Task: estimate the DFT (PBEsol) result for intermetallic RuRhCo2 (P3m1, #156) (ε_biax = +1.5% in the (0001) plane).
Answer: a-axis length 2.657 Å, lattice parameter c 8.086 Å, ρ 10.81 g/cm3, mean NN distance 2.482 Å, shortest Co–neighbor distance in the first coordination shell 2.422 Å and maximum first-shell bond length around cobalt 2.657 Å

Q: What does DFT (PBEsol) give for intermetallic RhCo11 (Pmm2, #25) (ε_biax = +1.5% in the (100) plane)?
A: The a-axis length is 2.467 Å, the length of lattice vector b is 12.16 Å, the lattice parameter c is 4.353 Å, the ρ is 9.555 g/cm3, the mean NN distance is 2.450 Å and the shortest Rh–neighbor distance in the first coordination shell is 2.467 Å.

Task: estimate the DFT (PBE) result for ordered GaTe0.5Se0.5 (Fmmm, #69) (ε_biax = +1% in the (001) plane).
Answer: a-axis length 6.629 Å, length of lattice vector b 11.44 Å, lattice parameter c 11.37 Å, ρ 5.328 g/cm3, mean NN distance 2.736 Å and shortest Ga–neighbor distance in the first coordination shell 2.478 Å

Task: estimate the r2SCAN meta-GGA result for ordered W0.5Mo0.5C (Pmm2, #25) (-1.6% strain applied along the [010] axis).
Answer: a-axis length 2.837 Å, length of lattice vector b 2.869 Å, lattice parameter c 5.076 Å, ρ 12.21 g/cm3, mean NN distance 2.190 Å and shortest W–neighbor distance in the first coordination shell 2.188 Å

Task: estimate the r2SCAN meta-GGA result for PbCd2SeTe2 (Imm2, #44) (at p = 6 GPa).
Answer: a-axis length 4.290 Å, length of lattice vector b 4.585 Å, lattice parameter c 19.84 Å, ρ 6.521 g/cm3, mean NN distance 2.702 Å and shortest Se–neighbor distance in the first coordination shell 2.590 Å

Task: estimate the PBE+D3(BJ) result for ZrSnSe4 (zirconium tin selenide) (P-3m1, #164) (ε_biax = +2.4% in the (0001) plane).
Answer: a-axis length 3.873 Å, lattice parameter c 23.67 Å, ρ 5.677 g/cm3, mean NN distance 2.723 Å, shortest Se–neighbor distance in the first coordination shell 2.709 Å and maximum first-shell bond length around selenium 2.738 Å

Task: estimate the DFT (PBE) result for Ti3AlB (titanium aluminum boride) (Pm-3m, #221).
Answer: a-axis length 4.269 Å, ρ 3.871 g/cm3 and mean NN distance 2.312 Å

Task: estimate the DFT (PBE) result for double perovskite Ba2LaIrO6 (R-3, #148).
Answer: a-axis length 6.130 Å, lattice parameter c 14.78 Å, ρ 7.270 g/cm3 and mean NN distance 2.190 Å

Task: estimate the DFT (PBEsol) result for Be (P63/mmc, #194) (ε_biax = -0.8% in the (0001) plane).
Answer: a-axis length 2.240 Å, lattice parameter c 3.549 Å, ρ 1.940 g/cm3, mean NN distance 2.196 Å, shortest Be–neighbor distance in the first coordination shell 2.196 Å and maximum first-shell bond length around beryllium 2.240 Å
As measured, unstrained Be (hex, P63/mmc) has a density of 1.848 g/cm³. As measured, unstrained Be (hexagonal, P63/mmc) has a = 2.29, c = 3.58 Å.

Q: What does DFT (PBEsol) give for MgSiP2 (Pna21, #33)?
A: The a-axis length is 6.548 Å, the length of lattice vector b is 8.052 Å, the lattice parameter c is 6.324 Å, the ρ is 2.278 g/cm3 and the mean NN distance is 2.311 Å.
Measurements on MgSiP2 (chalcopyrite, I-42d) find a density of 2.3 g/cm³ (298 K, X-ray).

Task: estimate the DFT (PBE) result for Ga3P2As (Imm2).
Answer: a-axis length 3.948 Å, length of lattice vector b 11.84 Å, lattice parameter c 5.582 Å, ρ 4.403 g/cm3, mean NN distance 2.398 Å and shortest P–neighbor distance in the first coordination shell 2.385 Å

Task: estimate the DFT-LDA result for Ba3W2O9 (R-3c).
Answer: a-axis length 9.988 Å, lattice parameter c 13.66 Å, ρ 7.795 g/cm3 and mean NN distance 2.073 Å
Experimentally, it has a = 10.14, c = 13.973 Å (Cs3Tl2Cl9 type, neutron powder diffraction).